Computed values

crystal & symmetry & functional & ρ [g/cc] & decomposition energy (negative if stable) [meV/atom] & atomisation energy per atom [eV/atom] & density of states at the Fermi level [per eV per atom] \\
\hline
Ir$_7$Sc$_4$As$_6$ & Im$\bar{3}$m & r2SCAN meta-GGA & 12.00 & 40 & 5.74 & 0.33 \\